Relaxed structures from a DFT study of C on P's site at the Ga core of the 30° Shockley partial in GaP (F-43m)

They can include metastable forms and reference structures, such as a clean host or a free molecule. Learned potentials proposed many of the starting structures, and made any amorphous part.

The defect in the dipole's cell (CGa288P287, charge -1), relaxed in r2SCAN:
576
Lattice="20.6184 -18.908 0.9328 19.5518 18.908 -0.8187 0 0 15.4207" pbc="T T T"
P 12.013 9.058 -0.346
Ga 27.624 9.822 -0.277
P 16.532 5.902 -0.173
Ga 25.444 6.667 -0.196
P 18.739 9.035 -0.155
P 25.412 9.026 -0.2
Ga 14.255 9.85 -0.229
P 14.275 12.218 -0.212
P 21.072 2.742 -0.064
Ga 16.598 3.545 -0.109
Ga 23.292 3.526 -0.09
P 23.224 5.886 -0.143
Ga 18.766 6.677 -0.142
Ga 20.968 9.815 -0.149
P 20.969 12.175 -0.116
Ga 16.523 12.981 -0.129
Ga 23.189 12.958 -0.144
P 23.211 15.318 -0.072
Ga 21.186 0.383 0.047
P 16.592 15.337 -0.044
Ga 18.827 16.137 -0.019
P 12.471 -0.441 0.141
Ga 14.627 0.4 0.054
Ga 25.834 -2.746 0.229
Ga 12.493 -2.808 0.278
P 28.169 -6.668 0.388
P 30.428 -3.448 0.387
Ga 10.317 -6.063 0.45
Ga 30.409 -5.825 0.481
P 10.346 -3.746 0.456
P 8.071 -6.742 0.57
Ga 5.862 -2.792 0.688
Ga 32.696 -2.684 0.827
P 5.905 -0.412 0.823
Ga 3.754 0.423 0.928
P 39.609 -0.401 1.045
P 32.858 -0.339 1.133
Ga 37.384 0.392 1.08
P 4.055 2.772 1.155
Ga 6.324 3.544 1.219
P 6.382 5.906 1.319
Ga 33.171 3.56 1.395
P 33.201 5.924 1.463
Ga 8.636 6.668 1.5
P 9.213 -0.602 1.617
P 10.984 2.701 1.625
P 30.952 2.869 1.603
Ga 28.766 6.714 1.603
P 28.746 9.065 1.629
Ga 10.893 9.869 1.56
Ga 13.212 3.537 1.733
P 13.16 5.9 1.659
P 26.563 5.895 1.722
Ga 15.398 6.69 1.738
P 15.381 9.053 1.714
Ga 24.302 9.809 1.737
P 24.411 2.744 1.84
P 17.724 2.751 1.843
Ga 26.625 3.53 1.772
P 19.885 5.889 1.794
Ga 22.111 6.669 1.785
P 22.08 9.029 1.774
Ga 17.62 9.827 1.769
P 17.633 12.187 1.802
P 24.295 12.167 1.766
Ga 19.864 12.973 1.82
P 28.882 -0.399 1.889
Ga 24.548 0.384 1.936
Ga 19.951 3.531 1.852
P 19.916 15.334 1.901
Ga 22.14 16.131 1.883
P 15.651 -0.398 2.034
P 22.33 -0.404 1.974
Ga 11.304 0.376 1.994
Ga 17.863 0.394 1.993
P 17.995 -16.148 2.107
Ga 20.217 -15.352 2.082
P 20.234 -3.544 2.108
Ga 15.778 -2.758 2.134
Ga 22.46 -2.761 2.111
P 20.289 -12.989 2.161
Ga 15.857 -12.197 2.213
Ga 22.519 -12.201 2.173
P 15.865 -9.835 2.242
P 22.546 -9.837 2.202
Ga 18.084 -9.05 2.201
Ga 24.782 -9.053 2.245
P 18.066 -6.689 2.187
P 24.777 -6.691 2.22
Ga 20.29 -5.904 2.172
P 13.573 -3.562 2.223
P 26.974 -3.538 2.201
Ga 29.211 -2.714 2.239
Ga 30.95 0.601 2.217
Ga 13.612 -5.924 2.263
Ga 27.015 -5.896 2.29
Ga 9.19 -2.892 2.308
P 29.278 -9.861 2.392
Ga 11.42 -9.081 2.371
P 11.405 -6.729 2.399
P 31.532 -6.662 2.444
Ga 6.958 -5.964 2.512
P 6.975 -3.61 2.562
Ga 7.21 0.391 2.632
Ga 33.784 -5.898 2.651
P 33.834 -3.541 2.739
Ga 36.098 -2.776 2.823
P 2.718 -0.407 2.856
Ga 0.512 0.401 2.905
P 36.325 -0.418 3.013
Ga 34.127 0.359 3.063
P 7.496 2.711 3.135
P 34.242 2.747 3.308
Ga 32.103 6.7 3.414
Ga 9.776 3.449 3.478
Ga 29.893 3.683 3.54
P 9.772 5.839 3.46
P 29.861 6.009 3.535
P 12.013 9.049 3.515
Ga 12.011 6.672 3.562
Ga 14.256 9.838 3.635
Ga 27.636 9.825 3.575
P 14.349 2.747 3.704
P 27.73 2.752 3.697
P 16.525 5.898 3.683
P 23.232 5.888 3.71
Ga 18.762 6.676 3.715
Ga 25.452 6.675 3.656
P 18.739 9.036 3.7
P 25.419 9.035 3.653
Ga 20.969 9.82 3.705
P 14.274 12.203 3.662
P 20.977 12.183 3.737
Ga 16.517 12.976 3.734
Ga 23.203 12.969 3.71
Ga 27.808 0.368 3.834
P 21.078 2.744 3.788
Ga 16.588 3.537 3.751
Ga 23.296 3.527 3.763
P 16.571 15.335 3.822
P 23.255 15.335 3.78
Ga 18.807 16.132 3.842
P 19.007 -0.401 3.912
P 25.608 -0.407 3.909
Ga 14.475 0.395 3.933
Ga 21.217 0.386 3.893
P 21.322 -16.14 4.006
Ga 23.561 -15.343 4.02
Ga 19.116 -2.759 4.027
P 12.231 -0.416 4.039
Ga 16.895 -15.358 4.055
P 16.957 -12.99 4.128
P 23.636 -12.982 4.104
Ga 19.177 -12.201 4.097
P 19.196 -9.836 4.126
Ga 21.423 -9.051 4.126
P 21.409 -6.69 4.109
Ga 16.953 -5.909 4.116
Ga 23.642 -5.909 4.133
P 16.901 -3.549 4.057
P 23.589 -3.55 4.062
Ga 12.44 -2.772 4.138
Ga 25.822 -2.757 4.096
Ga 25.878 -12.199 4.169
P 25.913 -9.832 4.187
Ga 14.758 -9.059 4.182
P 14.738 -6.701 4.174
P 28.172 -6.665 4.244
P 30.442 -3.443 4.244
P 12.548 -9.858 4.263
Ga 28.158 -9.041 4.293
Ga 10.262 -5.907 4.315
Ga 30.415 -5.827 4.336
P 10.223 -3.513 4.327
P 8.063 -6.725 4.425
Ga 5.933 -2.791 4.537
P 6.177 -0.422 4.633
Ga 32.734 -2.725 4.675
Ga 3.924 0.396 4.75
Ga 31.017 0.612 4.704
P 39.569 -0.407 4.926
Ga 37.365 0.396 4.991
P 4.082 2.759 5
P 33.075 -0.407 5.054
Ga 6.34 3.533 5.059
P 6.391 5.9 5.162
Ga 33.188 3.592 5.269
P 33.208 5.944 5.329
Ga 8.64 6.668 5.348
P 30.99 2.858 5.42
Ga 10.893 9.872 5.416
P 10.942 2.676 5.506
P 13.148 5.883 5.521
Ga 28.762 6.724 5.49
P 28.745 9.071 5.494
Ga 13.192 3.514 5.599
Ga 26.614 3.536 5.615
P 19.887 5.889 5.647
P 26.559 5.9 5.579
Ga 15.391 6.68 5.597
Ga 22.113 6.667 5.637
P 15.378 9.046 5.577
P 22.079 9.026 5.628
Ga 17.618 9.822 5.625
Ga 24.301 9.804 5.592
P 24.289 12.161 5.625
P 29.073 -0.342 5.734
P 24.403 2.744 5.698
P 17.73 2.75 5.694
Ga 19.956 3.53 5.705
P 17.635 12.183 5.657
Ga 19.866 12.972 5.673
P 19.92 15.334 5.748
Ga 22.146 16.136 5.724
P 15.673 -0.403 5.831
P 22.305 -0.407 5.848
Ga 17.88 0.394 5.815
Ga 24.512 0.384 5.825
Ga 20.213 -15.347 5.944
P 17.989 -16.143 5.975
P 20.287 -12.984 6.019
Ga 22.516 -12.192 6.031
P 18.065 -6.687 6.048
Ga 20.288 -5.905 6.031
P 13.576 -3.568 6.044
P 20.231 -3.545 5.97
Ga 15.78 -2.763 5.973
Ga 22.456 -2.763 5.972
Ga 11.174 0.367 6.044
Ga 15.867 -12.189 6.073
P 15.868 -9.83 6.104
P 22.548 -9.83 6.057
Ga 18.087 -9.048 6.06
Ga 24.785 -9.045 6.103
P 24.785 -6.681 6.076
Ga 13.617 -5.93 6.102
Ga 27.026 -5.882 6.146
P 26.998 -3.517 6.054
Ga 29.242 -2.678 6.1
P 29.28 -9.861 6.246
Ga 11.424 -9.092 6.192
P 11.409 -6.739 6.189
P 31.529 -6.659 6.304
Ga 6.952 -5.977 6.378
Ga 9.157 -2.888 6.375
Ga 33.781 -5.896 6.523
P 6.95 -3.627 6.455
P 33.821 -3.538 6.624
Ga 36.082 -2.765 6.697
P 2.749 -0.4 6.653
Ga 0.537 0.401 6.729
Ga 7.079 0.41 6.683
P 36.269 -0.404 6.92
P 7.459 2.74 7.011
P 9.154 -0.595 7.06
Ga 34.057 0.405 7.063
P 34.232 2.775 7.192
Ga 9.753 3.471 7.347
P 9.765 5.854 7.318
Ga 32.096 6.708 7.281
Ga 29.905 3.573 7.388
P 29.879 5.936 7.386
Ga 12.008 6.68 7.419
P 12.013 9.058 7.371
Ga 27.626 9.819 7.436
P 27.714 2.769 7.545
P 16.533 5.902 7.538
Ga 25.446 6.666 7.516
P 25.413 9.025 7.51
Ga 14.256 9.849 7.496
P 14.275 12.217 7.531
Ga 27.898 0.416 7.636
P 14.373 2.746 7.557
P 21.073 2.742 7.647
Ga 16.599 3.545 7.602
Ga 23.293 3.525 7.623
P 23.226 5.885 7.567
Ga 18.766 6.677 7.568
P 18.739 9.035 7.555
Ga 20.968 9.815 7.56
P 20.968 12.175 7.593
Ga 16.523 12.98 7.588
Ga 23.189 12.958 7.565
P 23.211 15.318 7.637
P 25.677 -0.393 7.737
P 16.588 15.337 7.673
Ga 18.825 16.137 7.695
P 18.97 -0.398 7.777
Ga 14.627 0.4 7.764
Ga 21.189 0.383 7.762
P 21.331 -16.14 7.856
Ga 16.895 -15.354 7.928
Ga 23.57 -15.345 7.865
P 16.885 -3.544 7.915
P 23.601 -3.542 7.915
Ga 19.103 -2.757 7.884
Ga 25.836 -2.746 7.947
P 12.471 -0.441 7.851
P 16.958 -12.987 7.99
P 23.64 -12.983 7.952
Ga 19.178 -12.199 7.957
Ga 25.884 -12.207 8.018
P 19.2 -9.835 7.983
P 25.915 -9.837 8.041
Ga 14.748 -9.056 8.04
Ga 21.427 -9.048 7.983
P 14.723 -6.694 8.033
P 21.416 -6.687 7.964
Ga 16.942 -5.905 7.974
Ga 23.649 -5.902 7.989
Ga 12.493 -2.809 7.988
P 12.529 -9.837 8.123
Ga 28.158 -9.042 8.148
P 28.17 -6.665 8.101
P 30.428 -3.44 8.111
Ga 10.317 -6.064 8.159
Ga 30.41 -5.82 8.197
P 10.346 -3.747 8.165
P 8.071 -6.745 8.281
Ga 5.862 -2.791 8.398
P 5.904 -0.412 8.532
Ga 32.703 -2.689 8.561
Ga 3.754 0.424 8.637
P 39.614 -0.403 8.778
Ga 37.393 0.391 8.852
P 4.056 2.774 8.864
Ga 6.325 3.547 8.929
P 32.909 -0.365 8.977
P 6.384 5.909 9.029
Ga 33.172 3.566 9.172
P 33.203 5.928 9.19
Ga 8.638 6.673 9.211
P 9.213 -0.602 9.325
P 10.984 2.7 9.336
P 30.958 2.859 9.324
Ga 28.769 6.709 9.327
P 28.747 9.061 9.343
Ga 10.895 9.884 9.273
Ga 13.212 3.537 9.444
P 13.161 5.899 9.37
P 26.564 5.895 9.435
P 15.383 9.05 9.431
Ga 24.302 9.808 9.446
Ga 26.626 3.531 9.493
P 19.885 5.889 9.504
Ga 15.4 6.688 9.451
Ga 22.111 6.669 9.495
P 22.08 9.029 9.484
Ga 17.622 9.826 9.481
P 17.636 12.185 9.514
P 24.295 12.167 9.475
Ga 19.866 12.971 9.531
P 28.908 -0.385 9.61
P 17.724 2.75 9.553
P 24.412 2.743 9.554
Ga 19.951 3.531 9.562
P 19.918 15.331 9.611
Ga 22.142 16.13 9.593
P 15.65 -0.398 9.745
P 22.337 -0.402 9.691
Ga 11.303 0.376 9.704
Ga 17.863 0.394 9.704
Ga 24.559 0.384 9.663
P 17.998 -16.146 9.836
Ga 20.22 -15.35 9.801
P 20.235 -3.543 9.819
Ga 15.778 -2.758 9.844
Ga 22.462 -2.76 9.823
P 20.291 -12.987 9.875
Ga 15.86 -12.195 9.934
Ga 22.521 -12.198 9.886
P 22.549 -9.835 9.913
Ga 18.085 -9.049 9.914
P 18.066 -6.688 9.898
P 24.782 -6.686 9.932
Ga 20.29 -5.903 9.883
P 13.572 -3.562 9.932
P 26.984 -3.528 9.913
P 15.866 -9.834 9.955
Ga 24.785 -9.048 9.957
Ga 13.612 -5.924 9.973
Ga 27.02 -5.886 10.004
Ga 9.19 -2.891 10.017
Ga 29.226 -2.7 9.982
Ga 30.978 0.601 9.977
P 29.281 -9.853 10.104
Ga 11.42 -9.082 10.079
P 11.404 -6.729 10.107
P 31.536 -6.644 10.16
Ga 6.958 -5.964 10.221
P 6.975 -3.61 10.272
Ga 7.211 0.392 10.34
Ga 33.778 -5.851 10.388
P 33.816 -3.487 10.506
Ga 36.09 -2.767 10.539
P 2.729 -0.408 10.569
Ga 0.527 0.4 10.625
P 36.279 -0.412 10.763
P 7.497 2.712 10.844
Ga 34.028 0.268 11.072
P 34.233 2.71 11.065
Ga 32.098 6.712 11.131
Ga 9.777 3.451 11.188
P 9.773 5.842 11.169
P 12.015 9.054 11.224
Ga 29.909 3.654 11.276
P 29.867 5.989 11.254
Ga 12.012 6.676 11.272
Ga 14.255 9.846 11.346
Ga 27.636 9.826 11.286
P 14.349 2.746 11.414
P 27.735 2.753 11.414
P 16.527 5.895 11.394
P 23.231 5.889 11.42
Ga 18.762 6.675 11.425
Ga 25.451 6.676 11.368
P 18.741 9.035 11.41
P 25.418 9.036 11.364
Ga 20.97 9.819 11.416
P 14.277 12.212 11.374
P 20.98 12.181 11.447
Ga 16.521 12.98 11.445
Ga 23.204 12.968 11.42
P 21.077 2.744 11.499
Ga 16.588 3.534 11.461
Ga 23.295 3.528 11.475
P 16.574 15.334 11.532
P 23.257 15.334 11.49
P 19.006 -0.4 11.623
P 25.643 -0.4 11.629
Ga 14.474 0.395 11.643
Ga 21.216 0.386 11.605
Ga 27.86 0.373 11.572
Ga 18.809 16.128 11.552
P 21.33 -16.139 11.72
Ga 23.565 -15.339 11.732
Ga 19.116 -2.759 11.738
P 12.23 -0.416 11.749
Ga 16.878 -15.374 11.785
P 16.955 -13 11.845
P 23.64 -12.978 11.816
Ga 19.173 -12.204 11.811
P 19.196 -9.838 11.838
Ga 21.423 -9.051 11.837
P 21.411 -6.689 11.819
Ga 16.953 -5.908 11.827
Ga 23.645 -5.905 11.844
P 16.901 -3.548 11.767
P 23.592 -3.546 11.773
Ga 12.44 -2.772 11.848
Ga 25.827 -2.752 11.807
Ga 25.883 -12.191 11.879
P 25.922 -9.823 11.898
Ga 14.758 -9.057 11.894
P 14.738 -6.699 11.885
P 12.545 -9.85 11.974
Ga 28.167 -9.021 12.003
P 28.191 -6.64 11.954
Ga 10.261 -5.906 12.024
Ga 30.436 -5.761 12.044
P 10.222 -3.512 12.036
P 30.504 -3.37 11.957
P 8.062 -6.724 12.135
Ga 5.934 -2.791 12.247
P 6.184 -0.422 12.343
Ga 32.807 -2.377 12.441
Ga 3.934 0.397 12.46
Ga 31.266 0.499 12.451
P 39.581 -0.413 12.639
C 33.053 -0.385 12.731
Ga 37.372 0.375 12.706
P 4.087 2.76 12.71
Ga 6.343 3.535 12.769
P 6.394 5.903 12.872
Ga 33.186 3.623 12.99
P 33.205 5.967 13.043
P 31.02 2.798 13.131
Ga 8.643 6.674 13.057
Ga 10.895 9.885 13.121
P 10.942 2.676 13.216
P 13.149 5.882 13.229
Ga 28.762 6.723 13.198
P 28.744 9.071 13.203
Ga 13.192 3.513 13.309
Ga 26.615 3.537 13.327
P 26.558 5.901 13.29
Ga 15.392 6.678 13.305
Ga 22.112 6.668 13.347
P 15.38 9.042 13.282
P 22.079 9.027 13.339
Ga 17.62 9.821 13.334
Ga 24.301 9.804 13.302
P 24.29 12.162 13.336
P 17.729 2.75 13.404
P 24.403 2.744 13.409
Ga 19.955 3.531 13.415
P 19.887 5.889 13.358
P 17.638 12.181 13.366
Ga 19.868 12.97 13.383
Ga 22.148 16.135 13.434
P 15.672 -0.403 13.541
P 29.161 -0.325 13.452
Ga 17.878 0.394 13.524
Ga 24.517 0.383 13.53
P 19.924 15.331 13.457
P 22.308 -0.406 13.556
P 17.997 -16.158 13.688
Ga 20.213 -15.348 13.656
P 20.288 -12.985 13.73
Ga 22.516 -12.191 13.741
Ga 20.289 -5.904 13.741
P 20.231 -3.544 13.68
Ga 15.78 -2.762 13.683
Ga 22.457 -2.762 13.681
Ga 15.866 -12.184 13.785
P 15.869 -9.826 13.814
P 22.549 -9.829 13.767
Ga 18.087 -9.046 13.771
Ga 24.787 -9.042 13.813
P 18.065 -6.686 13.758
P 24.788 -6.679 13.785
Ga 13.616 -5.928 13.813
P 13.575 -3.567 13.754
P 27.003 -3.514 13.763
Ga 29.244 -2.663 13.788
Ga 11.174 0.367 13.755
Ga 11.42 -9.085 13.902
P 11.407 -6.734 13.9
Ga 27.03 -5.877 13.852
P 29.283 -9.854 13.954
P 31.532 -6.643 14.006
Ga 6.952 -5.975 14.088
Ga 9.157 -2.888 14.087
Ga 33.771 -5.849 14.209
P 6.95 -3.626 14.166
P 33.823 -3.483 14.31
Ga 36.089 -2.751 14.404
P 2.761 -0.401 14.361
Ga 33.891 0.29 14.436
Ga 0.551 0.399 14.432
Ga 7.081 0.41 14.395
P 36.2 -0.394 14.595
P 7.459 2.74 14.721
P 9.155 -0.595 14.774
P 34.215 2.697 14.859
P 9.765 5.854 15.026
Ga 32.089 6.721 14.987
Ga 9.754 3.471 15.057
Ga 29.917 3.56 15.068
P 29.879 5.93 15.089
Ga 12.008 6.68 15.126
Ga 27.912 0.407 15.316
P 14.372 2.746 15.267
P 27.72 2.764 15.25
P 25.683 -0.393 15.44
P 18.968 -0.398 15.486
P 21.337 -16.142 15.564
Ga 16.863 -15.381 15.621
Ga 23.573 -15.345 15.575
P 16.884 -3.543 15.625
P 23.599 -3.543 15.624
Ga 19.103 -2.756 15.594
P 16.951 -13.004 15.695
P 23.641 -12.983 15.661
Ga 19.17 -12.207 15.665
Ga 25.885 -12.207 15.727
P 19.197 -9.841 15.692
Ga 14.747 -9.053 15.75
Ga 21.424 -9.051 15.692
P 14.723 -6.692 15.743
P 21.415 -6.689 15.674
Ga 16.942 -5.904 15.684
Ga 23.649 -5.903 15.697
P 12.526 -9.827 15.833
P 25.915 -9.838 15.75
Ga 28.158 -9.043 15.857
